r2SCAN-D4//ωB97X-D3(BJ) predicts that the gas-phase dissociative electron attachment e⁻ + SnH3(iPr) → SnH3 + iPr⁻ (remark: not checked against measurements) has a thermochemical threshold energy at 0 K of 2.69 eV. B2GP-PLYP-D3(BJ)//ωB97X-D3(BJ) predicts that the gas-phase dissociative ionization e⁻ + TiCl3(StBu) → TiCl2(StBu)⁺ + Cl + 2 e⁻ (remark: not checked against measurements) has a thermochemical threshold energy at 0 K of 11.36 eV. B2GP-PLYP-D3(BJ)//ωB97X-D3(BJ) gives the EI fragmentation GeCl2(OH2) + e⁻ → [H2O]⁺ + GeCl2 + 2e⁻ (gas phase) (remark: not checked against measurements) a thermochemical threshold energy at 0 K of 12.99 eV. PBE0-D3(BJ)//ωB97X-D3(BJ) predicts that the gas-phase electron-impact dissociative ionization e + Mg(SiH3)2 → Mg(SiH3)⁺ + SiH3 + 2e (remark: not checked against measurements) has a thermochemical threshold energy at 0 K of 8.96 eV.